Formula, Symmetry, System, Theory, Remark, Result
cuprite Cu2O, -, "Cl_O center, net magnetization 0 μB (q = +1), 1 μB (q = 0)", DD-r2SCAN, it has rearranged away from the named sites; one charge is never the lowest (negative U), mass-weighted structural difference ΔQ = (Σ m_i ΔR_i²)^½ between charge states +1 and 0 17.31 amu^½ Å; largest single-atom relaxation between charge states +1 and 0 1.16 Å
elementary step CCCH2CHC(O)O* + * → CCCH2CC(O)O* + H* on Ir(100), -, -, optB88-vdW//rev-vdW-DF2, not checked against measurements, reaction energy for separately adsorbed reactants and products -0.15 eV
β-Si3N4(0001) bearing 6.0 NH2 groups and 6.0 NH groups per nm², -, "reaction N-H* + TaCl5 → N-TaCl4* + HCl (first ligand exchange), surface supercell of 1.50 nm²", r2SCAN+rVV10, other bonds change too, "r(Ta-N), bond formed, in the product geometry 1.79 Å"
C, Fd-3m, "Ge on C's site next to Mg on C's site, charge -1, spin 1/2, about Cs symmetry, nucleus: C with 4 C at 1.49 to 1.58 Å, 2.24 Å from the atom with the most spin, mean of 2 alike", r2SCAN on HSE06 geometries, in a test radical the isotropic part was over 25% off the all-electron value, ¹³C isotropic hyperfine parameter a_iso 37.5 MHz; dipolar ¹³C hyperfine coupling constant T (A∥ = a_iso + 2T) 1.53 MHz
uncoated beta-Ga2O3(010), -, "ordered monolayer of the amine C4H11N (R-NH2 → RNH2*, R = butyl), 1.46 molecules per square nanometre, with 1 in the computational cell", BEEF-vdW on rev-vdW-DF2 geometries, "not checked against measurements; the uncoated surface has a lower, rebuilt form", energy change per molecule on reaction of the gas with the uncoated surface (negative if energy is released) -1.95 eV
Ta4N3, I4/mmm, "Fe hopping between interstitial positions, ordered-vacancy NaCl-type structure", PBEsol on r2SCAN geometries, not checked against measurements, "barrier to long-range 3D migration 3.47 eV; solution energy at the highest saddle point, relative to bulk Fe 6.85 eV"
WC, P-6m2, "Be diffusion by exchange with a vacancy, replacing carbon, with a carbon-site vacancy as its partner", optB86b-vdW on r2SCAN geometries, not checked against measurements, binding energy of the solute–vacancy pair (positive values mean binding) 0.37 eV
amorphous 1:4:1 indium-gallium-zinc oxide, -, "O atom (bonded to 2 In and 2 Ga; 3.39 Å from the defect) at an O vacancy (charge 0; the missing O was bonded to 3 In and 1 Ga; nearest metals Ga at 1.6 Å, In at 1.8 Å, In at 2.6 Å, In at 2.7 Å and Ga at 3.2 Å)", LAK on r2SCAN geometries, such values missed their lab check; a learned potential made the glass, ¹⁷O C_Q -2.27 MHz
V2AlC, P6_3/mmc, K_V center, r2SCAN, -, magnetic moment on the K atom 0.02 Bohr magnetons; Ω_rel 17.7 Å^3; shortest K-C interatomic distance 2.46 Å; shortest K-Al interatomic distance 2.67 Å; shortest K-V interatomic distance 3.00 Å
Si2CN4, Aea2, Bi_C center, r2SCAN with HSE06 band edges + a polaron self-interaction correction, this method missed its lab check on levels, "ZPL energy for electron capture by the 0 charge state 3.22 eV; relaxation energy E_rel (electron capture, initial charge 0) 0.60 eV; average phonon energy ⟨ħω⟩ for electron trapping at a defect of charge 0 90 meV; lower bound on the HR factor for electron capture at charge 0 6.7; classical electron capture barrier for charge state 0 2.87 eV; free-to-bound emission linewidth at 300 K (electron capture in charge state 0) 0.56 eV"
gaseous Ir(PF3)2, -, name: bis(trifluorophosphine)iridium, G0W0@ωB97X-D3(BJ)//ωB97X-D3(BJ), not checked against measurements, "binding energy of the occupied level numbered 13 from the HOMO, degenerate sets counted once 15.8 eV; binding energy of the occupied level numbered 14 from the HOMO, degenerate sets counted once 16.2 eV; binding energy of the occupied level numbered 15 from the HOMO, degenerate sets counted once 16.4 eV; binding energy of the occupied level numbered 16 from the HOMO, degenerate sets counted once 17.4 eV; binding energy of the occupied level numbered 17 from the HOMO, degenerate sets counted once 18.5 eV; binding energy of the occupied level numbered 18 from the HOMO, degenerate sets counted once 18.9 eV"
interstitial Cl near the interface of HfO2/SiO2 on Si(001) (model 2), -, "1.7 Å into the amorphous SiO2 from interface 4, the lower (001) face of Si against SiO2, bonded to 1 Si at charge +1, bonded to 1 Hf + 1 Si at charge -1", HSE06, one site in one model; its depth differs with its charge, "net spin magnetic moment in charge state -1 0.00 Bohr magnetons; minimum bond length at the Cl atom (Cl–Si bond), charge state -1 2.111 Å; IAO partial charge on Cl (charge state -1) -0.21 e"
pristine Pt(111), -, "ordered monolayer of the phosphonic acid C12H24F3O3P (R-PO(OH)2 → RPO3H* + ½ H2, R = 12,12,12-trifluorododecyl), 3.75 molecules per square nanometre, with 1 in the computational cell", r2SCAN+rVV10 on rev-vdW-DF2 geometries, this kind of calculation missed its lab check; such changes were mostly too negative, WF shift vs. uncoated substrate -0.79 eV
the gas-phase dissociation WCl5(NiPr2) → WCl5 + NiPr2, -, -, r2SCAN-D4//ωB97X-D3(BJ), not checked against measurements, energy required to break the bond at T = 0 K 1.91 eV
anatase TiO2, -, "Y_Ti–F_O center, charge +1, spin 1/2, about C2v symmetry, nucleus: Ti with 6 O at 1.82 to 2.14 Å, 2.14 Å from the atom with the most spin, mean of 2 alike", HSE06, "a lower, rearranged state exists", smallest-magnitude principal value of the ⁴⁷Ti hyperfine tensor 2.47 MHz; principal titanium-47 hyperfine parameter of intermediate magnitude 2.83 MHz; largest-magnitude principal value of the ⁴⁷Ti hyperfine tensor 3.00 MHz; core spin-polarisation contribution to the ⁴⁷Ti Fermi contact term -0.94 MHz
AlN(0001) surface with three F atoms per four surface Al atoms, -, "intact adsorbed MeOH, surface coverage 1.00 nm⁻²", r2SCAN on r2SCAN+rVV10 geometries, the slab has an unscreened polarization field; a bond of the surface opens, change in the vacuum energy level from the adsorbate-free to the adsorbate-covered surface -0.18 eV
gas-phase ligand exchange MoH2(EtCp)2 + Al(CH3)3 → MoH(EtCp)2(CH3) + AlH(CH3)2, -, -, transition-state theory with Eckart tunneling on PBE0-D3(BJ)//ωB97X-D3(BJ), not checked against measurements, log₁₀ of the second-order rate constant (cm³ molecule⁻¹ s⁻¹) in the infinite-pressure limit at 100 °C -35.9; log₁₀ of the second-order rate constant (cm³ molecule⁻¹ s⁻¹) in the infinite-pressure limit at 200 °C -31.7; log₁₀ of the second-order rate constant (cm³ molecule⁻¹ s⁻¹) in the infinite-pressure limit at 300 °C -28.9; log₁₀ of the second-order rate constant (cm³ molecule⁻¹ s⁻¹) in the infinite-pressure limit at 400 °C -26.9
amorphous In-Ga-Zn oxide (In:Ga:Zn = 3:1:1), -, "Ga atom (neighbours O at 1.88, 1.99, 2.03 and 2.06 Å; H at 1.58 Å; nearest metal Zn at 2.92 Å; 1.58 Å from the defect) at an O vacancy holding one H (charge +1; as H on metal; the missing O was bonded to 1 In and 2 Ga; nearest metals Ga at 1.9 Å, Ga at 2.2 Å, In at 2.8 Å, In at 3.4 Å and In at 3.5 Å)", r2SCAN ΔSCF, "not checked against measurements; a learned potential made the glass; without the cell's charged background, about 0.2 eV higher per unit of positive charge", Ga 2p XPS binding energy shift vs. the mean over Ga atoms in the defect-free film -0.34 eV
"vacancy-compensated Sr-doped Pca2₁ Hf0.5Zr0.5O2, Sr on 3.12% of cation sites and vacancies on 1.56% of O sites", -, "Zr16Hf15SrO63 SQS (one configuration), (111) film strained biaxially by -2%, collective polarization reversal, anions crossing the cation planes, Pbcm-mediated", LDA, not checked against measurements, "polarisation switching barrier 128.1 meV per formula unit; reaction energy of polarization switching, E_final − E_initial, without dopant rearrangement -0.8 meV per formula unit; c-axis spontaneous polarization, half the polarization change on switching 63.2 μC cm⁻²"
(-111) facet of monoclinic HfO2 hydroxylated to 2.3 terminal and 2.3 bridging OH sites per nm², -, "band of the C-C stretch of CH bonded to two C and Hf (mixed with the bend of CH bonded to two C and Hf; the higher in wavenumber of 2 such; 4 modes per cell) at the reacting site after the step O-H* + HfCp2Cl2 → O-Hf(C5H5)2Cl* + HCl, simulation cell of 1.3 nm²", r2SCAN+rVV10, not checked against measurements; the product may have lower forms, per-cell infrared absorption intensity for light polarized normal to the surface 0.5 km/mol
P_Si near the SiO2/Si3N4 interface, -, "d = 0.9 Å from interface 2 into a-SiO2, first shell 1 N / 3 O", HSE06, one site in one model; a metastable level; this method missed its lab check, "trap energy E_T − E_V for the 0/-1 transition, with respect to the a-SiO2 valence band 4.60 eV; thermodynamic transition level (0/-1), energy below the conduction band minimum of amorphous SiO2 2.88 eV"
pristine GaAs (110) facet, -, "N atom (bonded to 2 C and Si, and to Ga of the surface) of intact adsorbed SiMe2(NMe2)2, surface coverage 0.74 nm⁻²", r2SCAN on r2SCAN+rVV10 geometries, -, atoms-in-molecules (AIM) charge on N in the ground state -1.45 e; q_Bader(N) with the core hole (hole charge included) -1.31 e; core-hole-induced increase in the adsorbate's Bader electron count (overestimates CT) 0.24
amorphous 2:3:1 indium-gallium-zinc oxide, -, "O atom (neighbours Ga at 1.94 Å (which has 6 O), Ga at 1.97 Å (5 O), In at 2.06 Å (5 O); 2.81 Å from the defect) at an O vacancy (charge 0; the missing O was bonded to 2 In and 1 Ga; nearest metals In at 2.2 Å, In at 2.3 Å, Ga at 2.9 Å, In at 3.0 Å and Zn at 3.4 Å), 1 eV line broadening, absolute energy scale set by the measured peak of ZnO", r2SCAN with half a core hole, not checked against measurements; a learned potential made the glass; it may ionize in a larger cell, O K-edge absorption cross section at the 1st of 3 peaks 0.61 Mb; cross section at the 2nd of 3 maxima in the O K-edge NEXAFS 1.05 Mb; photoabsorption cross-section σ at the 3rd of 3 O K-edge peaks 1.05 Mb
La-for-Hf substitution at the (010)-plane 180° ferroelectric domain wall in o-phase (Pca2_1) Hf0.5Zr0.5O2, -, "tetragonal pattern kept, polar layers in register, cation planes ordered alternately along c, -1% biaxial strain transverse to the polar axis, charge -1, defect at (0, 0, 0) (non-polar parent cell), 1 defect per 53 Å² of wall, path with O staying inside its cation tetrahedron", r2SCAN on r2SCAN+rVV10 geometries, "not checked against measurements; the wall slides freely from some places; uncorrected for its images' field, which can attract the wall", "largest overall uphill energy for the domain wall to get past the defect, easier of the two directions 0.387 eV; largest overall uphill energy for the domain wall to get past the defect, harder of the two directions 0.591 eV"